crystal; space group; functional; E_f [eV/atom]
ReMn₃₁N₃₂; Pm3̄m; r²SCAN; -0.55
Sc3Ge6SbTe12; C2/m; r2SCAN+rVV10; -0.50
Sr7LaIr4Nb4O24; P1; r²SCAN; -2.62
ZrSc₃P₄; Pm3̄m; r²SCAN; -1.67
Cd₄PdMg₅Si₁₀P₂₀; I4̄; r²SCAN; -0.33
Ga₂ScLuSrOS₆; P312; r2SCAN+rVV10; -1.81
Ga₈Pt₇CoTa₈; F4̄3m; r²SCAN; -0.62
CdHg₈PbTl₂Cs₄S₁₆; F222; r²SCAN; -0.54
Ta₈Si₉As₇; P4mm; r²SCAN; -0.53
Ti₂₁Ge₁₁; Amm2; r²SCAN; -0.66
Al₂RhLi; Fm3̄m; r²SCAN; -0.74
Bi₃₁GdO₁₆Se₃₂; P4mm; r2SCAN+rVV10; -0.79
In₂AlB₃O₉; P3̄c1; HSE; -2.36
MgLaBaSbO₆; Pc; GGA-PBEsol; -2.65
AlIrZr; P6̄2m; HSE; -1.07
Ca7Ag24CuF48; Cmm2; r²SCAN; -1.98